At the optB88-vdW level, WC-type MoN shows a density of states within about 0.2 eV of the Fermi level of 0.572 states/eV per atom, a mean Fermi velocity of 5.993 10⁵ m/s and an energy relative to the P63mc structure of 98.73 meV/atom.
At the DFT-LDA level, ThPt2Ge2 in P4/nmm shows a density of states within about 0.2 eV of the Fermi level of 0.411 states/eV per atom.
At the DFT (PBE) level, Ni₃Au₃Sn₂ in Pmm2, orthorhombic shows a density of states within about 0.2 eV of the Fermi level of 0.583 states/eV per atom.
At the DFT (PBEsol) level, Ti₃VSi₄ in Pm, monoclinic (P = 15 GPa) shows a density of states within about 0.2 eV of the Fermi level of 0.488 states/eV per atom.